DFT results

## triclinic NiVO$_{3}$ in P$\bar{1}$
r2SCAN+U results
maximum local magnetic moment: 1.65 μB
magnetisation μ$_{0M}$: 0.00 T
energy of the lowest non-ferromagnetic order relative to the ferromagnetic state: -31 meV per magnetic atom

## monoclinic GaOsO$_{4}$ in P2$_{1}$/c
r²SCAN results
maximum local magnetic moment: 1.20 μB
magnetisation μ$_{0M}$: 0.00 T
energy of the lowest non-ferromagnetic order relative to the ferromagnetic state: -132 meV per magnetic atom

## Y5In3 in P63/mcm
r²SCAN results
remark: the magnetic order is undecided
maximum local magnetic moment: 0.03 μB
magnetisation μ$_{0M}$: 0.02 T
Fermi-level spin polarization magnitude: 13 %

## orthorhombic Mn$_{3}$O$_{5}$(OH) in Pnma
r²SCAN results
maximum local magnetic moment: 3.10 μB
magnetisation μ$_{0M}$: 0.00 T
energy of the lowest non-ferromagnetic order relative to the ferromagnetic state: -68 meV per magnetic atom

## triclinic Mg$_{2}$VWO$_{6}$ in P1
r2SCAN+U results
maximum local magnetic moment: 1.54 μB
magnetisation μ$_{0M}$: 0.33 T
energy of the lowest non-ferromagnetic order relative to the ferromagnetic state: 3 meV per magnetic atom

## orthorhombic Ba$_{2}$CuO$_{3}$ in Immm
rev-vdW-DF2 results
maximum local magnetic moment: 0.18 μB
magnetisation μ$_{0M}$: 0.00 T
energy of the lowest non-ferromagnetic order relative to the ferromagnetic state: -7 meV per magnetic atom

## rhombohedral Li$_{3}$FeF$_{6}$ in R$\bar{3}$
r²SCAN results
remark: the magnetic order is undecided
maximum local magnetic moment: 4.02 μB
magnetisation μ$_{0M}$: 0.00 T
energy of the lowest non-ferromagnetic order relative to the ferromagnetic state: -1 meV per magnetic atom

## Heusler Pd$_{2}$MnAl in Fm$\bar{3}$m
r²SCAN results
remark: the magnetic order is undecided
maximum local magnetic moment: 4.07 μB
magnetisation μ$_{0M}$: 0.88 T
Fermi-level spin polarization magnitude: 19 %
energy of the lowest non-ferromagnetic order relative to the ferromagnetic state: 0.0 meV per magnetic atom
experiment: Pd2MnAl (phase not stated): ordered moment = 4.4 μB (for Mn, disordered, neutron diffraction)